Simulation summary

Calculations on the La4RuIr (100) surface (Cmmm, No. 65) (4.7 Å film) with r2SCAN meta-GGA yield a nearest-neighbor distance averaged over all atoms of 2.769 Å, a distance between the top and bottom atomic planes of the slab of 3.538 Å and a shortest interatomic distance of 2.750 Å.

With r2SCAN meta-GGA, we obtain for Ge4P5N3 (R3, No. 146) a density of electronic states g(E) within roughly 0.4 eV on either side of the Fermi level of 0.169 states/eV per atom.

Calculations on LiTi3O6 (R3, No. 146) with PBEsol+DMFT yield a maximum PM-phase persistent d-shell moment of 0.226 μB and a largest instantaneous d-shell magnetic moment of 1.226 μB.

With PET-MAD-S 1.6 (machine-learned potential), we obtain for the Ga2AlN2P (100) surface (Imm2, No. 44) (8.5 Å film) a γ_surf of 1.07 J m-2.